With ωB97M-V//ωB97X-D3(BJ), we obtain for the gas-phase dissociation TeH(vinyl)⁺ → Te(vinyl) + H⁺ (remark: not checked against measurements) a dissociation energy at 0 K of 7.91 eV. Calculations on the gas-phase dissociation SbH2(OMe)⁺ → SbH2⁺ + OCH3 with ωB97M-V//ωB97X-D3(BJ) (remark: not checked against measurements) yield a dissociation energy at 0 K of 2.27 eV. Calculations on loss of H⁻ from gaseous PHF⁻ to give PF with ωB97M-V//ωB97X-D3(BJ) (remark: not checked against measurements) yield a dissociation energy at 0 K of 3.40 eV. With ωB97M-V//ωB97X-D3(BJ), we obtain for the La⁻ + SH dissociation channel of gaseous La(SH)⁻ (remark: not checked against measurements; an atom's spin-orbit lowering may be too small) a dissociation energy at 0 K of 4.37 eV. Calculations on the gas-phase dissociation 1,3-C4H6⁺ → C2H3⁺ + C2H3 (parent molecule: 1,3-butadiene) with ωB97M-V//ωB97X-D3(BJ) (remark: not checked against measurements) yield a dissociation energy at 0 K of 4.62 eV. With ωB97M-V//ωB97X-D3(BJ), we obtain for the dissociation of gas-phase GeH<sub>3</sub>(CF<sub>3</sub>)⁺ into GeH<sub>2</sub>(CF<sub>3</sub>)⁺ and H (remark: not checked against measurements) a dissociation energy at 0 K of 1.50 eV. Calculations on the gas-phase dissociation BCl2(OSiH3)⁺ → BCl2⁺ + SiH3O with ωB97M-V//ωB97X-D3(BJ) (remark: not checked against measurements) yield a dissociation energy at 0 K of 2.98 eV. Calculations on the gas-phase dissociation Sn(OMe)2⁻ → Sn(OMe) + OCH3⁻ with ωB97M-V//ωB97X-D3(BJ) (remark: not checked against measurements) yield a dissociation energy at 0 K of 2.69 eV. With ωB97M-V//ωB97X-D3(BJ), we obtain for the gas-phase dissociation SiHMe2⁺ → SiMe2 + H⁺ (remark: not checked against measurements) a dissociation energy at 0 K of 9.56 eV. Calculations on loss of Cl⁻ from gaseous SbCl<sub>2</sub>⁻ to give SbCl with ωB97M-V//ωB97X-D3(BJ) (remark: not checked against measurements; a ground state's spin is unsure) yield a dissociation energy at 0 K of 1.52 eV. With ωB97M-V//ωB97X-D3(BJ), we obtain for the gas-phase dissociation Mo(O2CH)2⁺ → Mo(O2CH) + O2CH⁺ (rearranged) (remark: not checked against measurements) a dissociation energy at 0 K of 5.01 eV. With ωB97M-V//ωB97X-D3(BJ), we obtain for the gas-phase dissociation RhCp(CO)(PH3)⁺ → RhCp(CO) + PH3⁺ (remark: not checked against measurements; a ground state's spin is unsure) a dissociation energy at 0 K of 5.08 eV. Calculations on the GeFI⁻ + I dissociation channel of isolated GeFI<sub>2</sub>⁻ with ωB97M-V//ωB97X-D3(BJ) (remark: not checked against measurements) yield a dissociation energy at 0 K of 3.14 eV. Calculations on the gas-phase fragmentation of the rearranged FeI<sub>2</sub>(CO)<sub>4</sub>⁺ cation to FeI(CO)<sub>4</sub>⁺ and atomic iodine with ωB97M-V//ωB97X-D3(BJ) (remark: not checked against measurements; includes a large, rough spin-orbit shift) yield a dissociation energy at 0 K of 1.42 eV. With ωB97M-V//ωB97X-D3(BJ), we obtain for the P(CF<sub>3</sub>)⁻ + H dissociation channel of isolated PH(CF<sub>3</sub>)⁻ (remark: not checked against measurements) a dissociation energy at 0 K of 3.53 eV. Calculations on the gas-phase dissociation MoCl4(NEtMe)⁻ → MoCl4 + NEtMe⁻ with ωB97M-V//ωB97X-D3(BJ) (remark: not checked against measurements) yield a dissociation energy at 0 K of 4.83 eV.